ωB97M-V/SMD//B3LYP-D4 predicts that the first transition state in the aqueous cleavage of the Sn-O bond of Sn(CH3)2(OH)-OSn(OH)2CH3 (a cluster model of a tin-oxo resist) by H3PO4 (3 further explicit waters, etchant at 1 mol/L, a path on which the metal first binds the new group; at this point: Sn-O forms and Sn-O breaks) has a Wiberg bond order between the central Sn and the leaving O of 0.40, an IAO partial charge of the central Sn of 1.72 e, a leaving O atom charge (IAO) of -0.84 e and a WBI of the forming Sn–O bond of 0.14.

ωB97M-V/SMD//B3LYP-D4 predicts that the third intermediate in the aqueous cleavage of the Sn-O bond of Sn(CH3)2(OH)-OSn(OH)2CH3 (a cluster model of a tin-oxo resist) by HF2⁻ (3 further explicit waters, etchant at 1 mol/L, a path on which the metal first binds the new group; at this point: with the bond whole and a new group other than water on the metal) has a Wiberg bond order between the central Sn and the leaving O of 0.54, an IAO partial charge of the central Sn of 1.79 e and a leaving O atom charge (IAO) of -0.87 e.

ωB97M-V/SMD//B3LYP-D4 gives the second TS in the aqueous Sn-O bond-breaking reaction between H3PO4 and the Sn(OH)3-OSn(OH)3 cluster model of SnO2 (6 further explicit waters, etchant at 1 mol/L, a path on which the metal first binds the new group; at this point: Sn-O forms and Sn-O breaks) a Wiberg bond order between the central Sn and the leaving O of 0.07, an IAO partial charge of the central Sn of 1.94 e, a leaving O atom charge (IAO) of -0.93 e and a WBI of the forming Sn–O bond of 0.25.